Calculated properties

## Co$_2$Pt$_3$Ni$_2$ [R3m]
BEEF-vdW results
density of states within about 0.2 eV of the Fermi level: 1.224 states/eV per atom
spin polarisation near the Fermi level: -65.42 %
largest spin moment on one atom: 1.850 μB

## ZrTaRu2 [P4/mmm]
r²SCAN results
density of states within about 0.2 eV of the Fermi level: 0.760 states/eV per atom
mean Fermi velocity: 3.690 10⁵ m/s

## Ti$_5$Co$_4$Ag [P4/mmm], at the lattice parameters of Ti$_5$Co$_4$Cu
r²SCAN results
density of states within about 0.2 eV of the Fermi level: 1.209 states/eV per atom

## UIr$_3$B$_2$ [P6/mmm], +1.5% strain applied along the [0001] axis
PBEsol+SOC results
density of states within about 0.2 eV of the Fermi level: 0.991 states/eV per atom
largest spin moment on one atom: 1.529 μB
largest orbital moment on one atom, in size: 1.551 μB

## FePt6Cd [P4/mmm]
rSCAN results
density of states within about 0.2 eV of the Fermi level: 0.691 states/eV per atom
spin polarisation near the Fermi level: 3.86 %
largest spin moment on one atom: 3.468 μB

## BaSrPt$_2$Ge$_6$ [Amm2]
HSE06 results
remark: doubtful
density of states within about 0.2 eV of the Fermi level: 0.292 states/eV per atom

## AgSn [R-3m]
PBEsol results
density of states within about 0.2 eV of the Fermi level: 0.326 states/eV per atom
mean Fermi velocity: 12.77 10⁵ m/s
energy relative to the CsCl type structure: -54.27 meV/atom

## Ag$_3$Sn [P6$_3$/mmc], +1.6% biaxial strain in (10$\bar{1}$0), no Poisson relaxation
r²SCAN results
remark: doubtful
density of states within about 0.2 eV of the Fermi level: 0.270 states/eV per atom

## V$_6$AlSn [Pm$\bar{3}$]
LDA (VWN) results
density of states within about 0.2 eV of the Fermi level: 1.739 states/eV per atom
largest spin moment on one atom: 0.000 μB

## Ni3Pt2Ga [Cmmm], on the lattice of Ni3Cu2Ga
r²SCAN results
density of states within about 0.2 eV of the Fermi level: 0.769 states/eV per atom

## Pd$_3$Ni$_7$ [C2/m]
HSE06 results
density of states within about 0.2 eV of the Fermi level: 0.268 states/eV per atom
spin polarisation near the Fermi level: -27.30 %
largest spin moment on one atom: 1.016 μB

## LaCuO3 [Pm-3m], at 4 GPa
r2SCAN+SOC results
density of states within about 0.2 eV of the Fermi level: 0.214 states/eV per atom